First-principles data

compound  system  functional  remark  upper cutoff frequency for 50% of the cumulative phonon thermal conductivity [THz]  phonon MFP at 50% thermal conductivity accumulation [nm]
zinc-blende silicon carbide  lithium on the carbon site, RTA at 300 K, 1×10²⁰ cm⁻³ defects in the +3 charge state, Li displaced on relaxation into an interstitial–vacancy-like pair, without phonon–carrier scattering  PBEsol (partly with r²SCAN force constants) + T-matrix and Boltzmann transport  the same calculation in r2SCAN missed its lab check on dopants that give free carriers; the defect's scattering is probably a little low; may not be converged in the phonon mesh; from a small supercell, whose images affect the defect strongly  2.0  2100